Calculated properties

## SiH4 adsorbed on bare Ru(10-10), coverage 1.09 per nm², reacted: split into SiH (on Ru) and 3 × H (on Ru), 3 Si-H bonds opened
RPBE results
d_min(Si_ads-Ru_surf): 2.44 Å

## SiClI2 on CsCl-type RuSi(110) terminated by both Ru and Si
rev-vdW-DF2 results
d_min(Si–Ru), adsorbate Si to surface Ru: 2.32 Å
d_min(I–Ru), adsorbate I to surface Ru: 2.80 Å
intra-adsorbate Cl–Si bond length: 2.08 Å
length of the longest Si-I bond within the adsorbed species: 2.75 Å